Computed values

Q: What does GGA-PBEsol give for AgInAu2Sn (space group P3m1)?
A: The D(E) averaged from about 0.2 eV below to about 0.2 eV above E_F is 0.355 states/eV per atom.

Q: What does GGA-PBE give for a sheet of Ga2SeTe2?
A: The D(E) averaged from about 0.2 eV below to about 0.2 eV above E_F is 0.402 states/eV per atom.

Q: What does GGA-PBEsol give for Nb?
A: The D(E) averaged from about 0.2 eV below to about 0.2 eV above E_F is 1.482 states/eV per atom and the average Fermi velocity is 5.728 10⁵ m/s.

Task: estimate the GGA-PBEsol result for LiAg (space group P3m1) (uniaxially strained by +3% along [11-20]).
Answer: D(E) averaged from about 0.2 eV below to about 0.2 eV above E_F 0.340 states/eV per atom and average Fermi velocity 9.434 10⁵ m/s

Q: What does optB88-vdW give for beta-Hf?
A: The D(E) averaged from about 0.2 eV below to about 0.2 eV above E_F is 1.919 states/eV per atom and the average Fermi velocity is 3.896 10⁵ m/s.

Q: What does vdW-DF-cx give for W2MoC2Si (space group Amm2) (+4.5% shear strain between [001] and [010])?
A: The D(E) averaged from about 0.2 eV below to about 0.2 eV above E_F is 0.431 states/eV per atom.

Task: estimate the GGA-PBE result for BC2As (space group Pmm2).
Answer: D(E) averaged from about 0.2 eV below to about 0.2 eV above E_F 0.014 states/eV per atom

Q: What does GGA-PBEsol give for Au4InBi (space group P-6m2)?
A: The D(E) averaged from about 0.2 eV below to about 0.2 eV above E_F is 0.387 states/eV per atom.

Q: What does GGA-PBE give for Mo3Cr3Ga2 (space group R32) (on the lattice of Mo3Cr3Si2)?
A: The D(E) averaged from about 0.2 eV below to about 0.2 eV above E_F is 0.595 states/eV per atom.

Task: estimate the LDA result for Ga3AlN2P2 (space group Cm) (+2.25% shear strain between [010] and [100]).
Answer: D(E) averaged from about 0.2 eV below to about 0.2 eV above E_F 0.084 states/eV per atom

Task: estimate the SCAN result for BeGeCTe (space group I212121) (-2.4% uniaxial strain along [100]).
Answer: D(E) averaged from about 0.2 eV below to about 0.2 eV above E_F 0.107 states/eV per atom

Task: estimate the LDA result for WTi2Se6 (space group C2/m).
Answer: D(E) averaged from about 0.2 eV below to about 0.2 eV above E_F 0.572 states/eV per atom

Task: estimate the GGA-PBEsol result for ordered Hf0.5Zr0.5N (space group P-6m2) (uniaxial strain ∥ [1-100]: -2.25%, transverse dimensions constant).
Answer: D(E) averaged from about 0.2 eV below to about 0.2 eV above E_F 0.260 states/eV per atom, E_strain 10.17 meV per atom and uniaxial stress σ (positive in tension) -12.55 GPa

Task: estimate the WC result for SnPtSe4 (space group P-3m1).
Answer: D(E) averaged from about 0.2 eV below to about 0.2 eV above E_F 0.158 states/eV per atom

Q: What does GGA-PBE give for TiVO4 (space group Cmmm) (-3% uniaxial strain along [010], other dimensions held)?
A: The D(E) averaged from about 0.2 eV below to about 0.2 eV above E_F is 0.531 states/eV per atom, the spin polarisation in the vicinity of the Fermi level is 99.76 %, the maximum site-projected spin moment is 0.946 μB and the uniaxial stress σ (positive in tension) is -14.53 GPa.

Q: What does LDA give for Cu4CoNiSn2 (space group Amm2)?
A: The D(E) averaged from about 0.2 eV below to about 0.2 eV above E_F is 0.569 states/eV per atom.

Task: estimate the GGA-PBE result for Fe3GeS4O (space group P-6m2) (in the V3GeS4O lattice).
Answer: D(E) averaged from about 0.2 eV below to about 0.2 eV above E_F 1.014 states/eV per atom, spin polarisation in the vicinity of the Fermi level -49.87 % and maximum site-projected spin moment 3.325 μB

Q: What does GGA-PBE give for WAs2 (space group C2/m) (-2.4% equibiaxial strain in (010))?
A: The D(E) averaged from about 0.2 eV below to about 0.2 eV above E_F is 0.416 states/eV per atom, the E_strain is 21.03 meV per atom and the mean in-plane stress σ_∥ (positive = tensile) is -8.160 GPa.

Q: What does GGA-PBEsol give for MgSi2 (space group R-3m) (+0.8% uniaxial strain along [0001])?
A: The D(E) averaged from about 0.2 eV below to about 0.2 eV above E_F is 0.273 states/eV per atom, the average Fermi velocity is 7.903 10⁵ m/s, the E_strain is 0.388 meV per atom and the uniaxial stress σ (positive in tension) is 0.784 GPa.

Task: estimate the LDA result for a sheet of NiTe (+3.6% biaxial strain in its plane).
Answer: D(E) averaged from about 0.2 eV below to about 0.2 eV above E_F 0.941 states/eV per atom

Task: estimate the GGA-PBEsol result for RhCo (space group R-3m).
Answer: D(E) averaged from about 0.2 eV below to about 0.2 eV above E_F 1.420 states/eV per atom, average Fermi velocity 3.491 10⁵ m/s, spin polarisation in the vicinity of the Fermi level -36.43 % and maximum site-projected spin moment 1.980 μB

Q: What does GGA-PBEsol give for Fe3Co3Mg2C2 (space group P4mm) (in the Fe3Co3Zn2C2 lattice)?
A: The D(E) averaged from about 0.2 eV below to about 0.2 eV above E_F is 0.709 states/eV per atom, the spin polarisation in the vicinity of the Fermi level is -61.44 % and the maximum site-projected spin moment is 1.347 μB.

Task: estimate the SCAN result for Ni3In3Sn2 (space group Pm) (in the Ni3Ag3Sn2 lattice).
Answer: D(E) averaged from about 0.2 eV below to about 0.2 eV above E_F 0.424 states/eV per atom

Task: estimate the r²SCAN result for a sheet of PbSiSe2Te.
Answer: D(E) averaged from about 0.2 eV below to about 0.2 eV above E_F 0.267 states/eV per atom

Task: estimate the AM05 result for ReFePdNi5 (space group P4/mmm).
Answer: D(E) averaged from about 0.2 eV below to about 0.2 eV above E_F 1.377 states/eV per atom, spin polarisation in the vicinity of the Fermi level -36.29 % and maximum site-projected spin moment 3.011 μB

Q: What does LDA give for A15 Ta3Ge?
A: The D(E) averaged from about 0.2 eV below to about 0.2 eV above E_F is 1.147 states/eV per atom.

Task: estimate the WC result for Mo3Al (space group Fm-3m).
Answer: D(E) averaged from about 0.2 eV below to about 0.2 eV above E_F 0.817 states/eV per atom and average Fermi velocity 4.567 10⁵ m/s

Task: estimate the GGA-PBE result for SnSb (space group P4/mmm).
Answer: D(E) averaged from about 0.2 eV below to about 0.2 eV above E_F 0.569 states/eV per atom

Task: estimate the GGA-PBE result for RhPt2Te6 (space group C2/m).
Answer: D(E) averaged from about 0.2 eV below to about 0.2 eV above E_F 0.249 states/eV per atom

Task: estimate the LDA result for ordered CoAl0.5Ga0.5 (space group Fm-3m) (in the Co2MnGa lattice).
Answer: D(E) averaged from about 0.2 eV below to about 0.2 eV above E_F 0.548 states/eV per atom, average Fermi velocity 2.936 10⁵ m/s and maximum site-projected spin moment 0.000 μB

Task: estimate the GGA-PBEsol result for MgGeSi2N4 (space group I-4) (remark: doubtful).
Answer: D(E) averaged from about 0.2 eV below to about 0.2 eV above E_F 0.048 states/eV per atom

Task: estimate the GGA-PBE result for Ni3Cu3Sn2 (space group Pm) (at 2.5 gigapascals).
Answer: D(E) averaged from about 0.2 eV below to about 0.2 eV above E_F 0.480 states/eV per atom